DFT results

Calculations on the (010) surface plane of orthorhombic ReFeP in Pnma, #62 (thickness t = 3.7 Å) with HSE06 (remark: doubtful: it includes the strain energy of another functional's geometry) yield a surface energy per unit area of 1.33 J/m². Calculations on the (101) surface of Nb5Ga3 in I4/mcm (6.8 Å film) with BEEF-vdW (remark: doubtful: it includes the strain energy of another functional's geometry) yield a surface energy per unit area of 2.17 J/m². Calculations on the (10-10) surface plane of hexagonal TiTaAl in P63/mmc, #194 (thickness t = 11.8 Å) with r²SCAN+rVV10 yield a surface energy per unit area of 2.77 J/m². With LDA+U, we obtain for the (001) surface plane of monoclinic CoS2Cl2 in C2/m, #12 (thickness t = 7.0 Å) (remark: doubtful: it includes the strain energy of another functional's geometry) a surface energy per unit area of 0.55 J/m². Calculations on the (100) surface plane of tetragonal HfTaNb in I4mm, #107 (thickness t = 5.0 Å) with r²SCAN+SOC (remark: doubtful: it includes the strain energy of another functional's geometry) yield a surface energy per unit area of 2.14 J/m². With r²SCAN+SOC, we obtain for the (11-20) surface plane of hexagonal Ti4C2PSe in P-6m2, #187 (thickness t = 8.0 Å) (remark: doubtful: it includes the strain energy of another functional's geometry) a surface energy per unit area of 2.12 J/m². With PET-OMat-S (machine-learned potential), we obtain for the (110) surface plane of monoclinic Pt3Ni7 in C2/m, #12 (thickness t = 14.0 Å) a surface energy per unit area of 2.21 J/m². Calculations on the (11-20) surface plane of hexagonal BaAgSi in P63/mmc, #194 (thickness t = 8.7 Å) with r²SCAN yield a surface energy per unit area of 0.80 J/m². Calculations on the (10-10) surface plane of trigonal Ba2TiMnSe6 in P-3m1, #164 (thickness t = 6.0 Å) with r²SCAN (remark: not the ground state; doubtful: it includes the strain energy of another functional's geometry) yield a surface energy per unit area of 0.26 J/m². Calculations on the (100) surface of ZrCd in P4/nmm (9.2 Å film) with HISS (remark: doubtful: it includes the strain energy of another functional's geometry) yield a surface energy per unit area of 1.59 J/m². Calculations on the (100) surface of Sr2MgBi2 in Cmc21 (9.7 Å film) with HSE06 yield a surface energy per unit area of 0.70 J/m². Calculations on the (001) surface plane of monoclinic SrSeO3 in P21/m, #11 (thickness t = 6.2 Å) with r²SCAN yield a surface energy per unit area of 0.31 J/m². Calculations on the (100) surface plane of tetragonal SrRuRhP2 in I-4m2, #119 (thickness t = 7.9 Å) with LDA (remark: doubtful: it includes the strain energy of another functional's geometry) yield a surface energy per unit area of 1.77 J/m². Calculations on the (10-10) surface plane of trigonal AuNiBi2 in P-3m1, #164 (thickness t = 3.8 Å) with HSE06 (remark: doubtful: it includes the strain energy of another functional's geometry) yield a surface energy per unit area of 0.34 J/m². With r²SCAN+SOC, we obtain for the (100) surface of La3Zn2Sn2 in Immm (8.9 Å film) (remark: doubtful: it includes the strain energy of another functional's geometry) a surface energy per unit area of 1.09 J/m². Calculations on the (110) surface plane of orthorhombic Zr2Ni2In in Cmmm, #65 (thickness t = 15.0 Å) with PBEsol yield a surface energy per unit area of 2.10 J/m². In experiments on Al2O3 (phase not stated), the mean surface energy is 0.905 J/m² (face). With rVV10, we obtain for the (010) surface plane of monoclinic Al2O3 in P21/c, #14 (thickness t = 18.0 Å) (remark: doubtful: it includes the strain energy of another functional's geometry) a surface energy per unit area of 1.46 J/m². With HSE06, we obtain for the (11-20) surface plane of trigonal LaSc2NO2 in P-3m1, #164 (thickness t = 4.8 Å) (remark: doubtful: it includes the strain energy of another functional's geometry) a surface energy per unit area of 1.83 J/m². Calculations on the (110) surface plane of orthorhombic CuAl5 in Pmmm, #47 (thickness t = 11.2 Å) with rev-vdW-DF2 (remark: doubtful: it includes the strain energy of another functional's geometry) yield a surface energy per unit area of 0.93 J/m². Calculations on the (100) surface plane of triclinic Pb7S2Se2Te3 in P-1, #2 (thickness t = 8.9 Å) with HSE06 yield a surface energy per unit area of 0.32 J/m². Calculations on the (11-20) surface plane of rhombohedral PbSnO3 in R-3c, #167 (thickness t = 8.7 Å) with PET-MAD-S 1.6 (machine-learned potential) yield a surface energy per unit area of 1.18 J/m². With LDA, we obtain for the (110) surface of Y2NiIn in P4/mmm (7.2 Å film) (remark: doubtful: it includes the strain energy of another functional's geometry) a surface energy per unit area of 1.23 J/m². Calculations on the (100) surface of Fr2TaOCl5 in I4mm (3.5 Å film) with HISS (remark: doubtful: it includes the strain energy of another functional's geometry) yield a surface energy per unit area of 0.10 J/m². Calculations on the (110) surface plane of tetragonal La2AsSe in P4/mmm, #123 (thickness t = 12.1 Å) with HISS (remark: doubtful: it includes the strain energy of another functional's geometry) yield a surface energy per unit area of 0.57 J/m². With LDA, we obtain for the (100) surface plane of orthorhombic Sc2Ni2Si in Immm, #71 (thickness t = 7.8 Å) (remark: doubtful: it includes the strain energy of another functional's geometry) a surface energy per unit area of 1.98 J/m². Calculations on the (11-20) surface plane of rhombohedral NaHgF3 in R3c, #161 (thickness t = 8.8 Å) with PBEsol yield a surface energy per unit area of 0.27 J/m². With r²SCAN, we obtain for the (10-10) surface plane of C14 TiZn2 (thickness t = 4.3 Å) (remark: doubtful) a surface energy per unit area of 1.71 J/m². With r²SCAN, we obtain for the (100) surface plane of orthorhombic Ni2SnSb in Pbcm, #57 (thickness t = 7.9 Å) a surface energy per unit area of 1.34 J/m². Calculations on the (11-20) surface plane of rhombohedral Y3Sc2 in R-3m, #166 (thickness t = 3.4 Å) with rMS-RPBEl (remark: doubtful: it includes the strain energy of another functional's geometry) yield a surface energy per unit area of 1.18 J/m². Calculations on the (100) surface plane of tetragonal HfZrAg in I4mm, #107 (thickness t = 8.0 Å) with HSE06 (remark: doubtful: it includes the strain energy of another functional's geometry) yield a surface energy per unit area of 1.96 J/m². With HSE06, we obtain for the (010) surface plane of monoclinic MgCuInTe3 in Cm, #8 (thickness t = 4.4 Å) a surface energy per unit area of 0.25 J/m². Calculations on the (11-20) surface plane of rhombohedral CoPd2Ni4 in R3m, #160 (thickness t = 5.1 Å) with EAM (force field) yield a surface energy per unit area of 1.84 J/m².